compound  case  functional  remark  result
Zr(NEtMe)4 adsorbed on hydroxylated β-Ga2O3(010), with 5.8 terminal OH and 5.8 bridging OH per nm²  coverage 0.49 per nm², intact  r²SCAN+rVV10  at best metastable, as a reacted form is lower in r2SCAN+rVV10  total Bader charge summed over the adsorbate atoms, net of nuclear charge 0.10 e; change in vacuum level on adsorption -0.09 eV
β-Si3N4(10-10) with surface group densities of 4.5 nm⁻² for NH2 and 4.5 nm⁻² for NH  etch step (*N)SiF3 + H2O(g) → *NH + SiF3(OH)(g) (H2O breaking the last Si-N back bond; once the site has reacted with 2 HF; the site also has a dative bond to *NH2), 1.32 nm² cell  HSE06-D3(BJ)//r²SCAN+rVV10  -  calculated thin-slab bandgap (before the etch step, surface states included) 4.70 eV; E_HOMO − E_vac of the slab before reaction -5.64 eV; vacuum-aligned LUMO level of the starting slab -0.94 eV; calculated band gap of the thin slab at the transition state, including surface states 4.55 eV; calculated electronic band gap of the thin slab model at the end of the step, including surface states, with any evolved gas removed 4.59 eV; highest occupied eigenvalue of the reacted slab, referenced to the vacuum level, with no gas-phase products present -5.46 eV
a-GaZnO (Ga:Zn = 5:1)  Ga atom (bonded to 4 O; 2.85 Å from the defect) at an O vacancy (charge +2; the missing O was bonded to 3 Ga; nearest metals Ga at 2.6 Å, Ga at 2.7 Å, Ga at 2.8 Å, Ga at 3.0 Å and Ga at 3.4 Å)  r2SCAN  such values missed their lab check; a learned potential made the glass; the sign means little, as η is near 1  gallium-71 quadrupolar coupling C_Q 20.8 MHz; quadrupolar asymmetry parameter η_Q 0.94
Mg at the coincidence interface of Mo(110) with Ta-terminated WC-type TaN(0001)  one solute atom per 1.05 nm², matched at 15:14 surface cells, rotated by 0.4°, TaN strained by 1.4% and -0.7%  PBEsol  not checked against measurements; an idealized interface, with no sites tried inside the TaN  min E_seg vs. substitutional solute in bulk Mo (E_seg < 0: segregation favored) -0.01 eV